Task: estimate the PBEsol result for Cu6GaGe in P-6m2, No. 187.
Answer: density of states within about 0.2 eV of the Fermi level 0.316 states/eV per atom

Task: estimate the HSE06 result for TiTaNbAl5 in P4/mmm.
Answer: calculated band gap 0.00 eV